DFT-r2SCAN predicts that a Mn_Ni center in NiFe intermetallic (space group No. 194) (1 in 18) has a DOS near E_F (about ±0.4 eV) of 0.879 states/eV per atom, a spin polarization around the Fermi energy of -65.90 % and a largest atomic spin magnetic moment of 3.539 Bohr magnetons. r²SCAN+SOC predicts that a Ga_Zn center in ZnCuY2As2O2 (space group No. 115) (1 in 4) has a DOS near E_F (about ±0.4 eV) of 0.176 states/eV per atom. r²SCAN+SOC predicts that a Va_Ag× center in PtAgCu6 intermetallic (space group No. 123) (32-atom cell) has a DOS near E_F (about ±0.4 eV) of 0.314 states/eV per atom. DFT (LDA) predicts that TaNi2Ge3 (tantalum nickel germanide) (space group No. 123) has a DOS near E_F (about ±0.4 eV) of 0.623 states/eV per atom.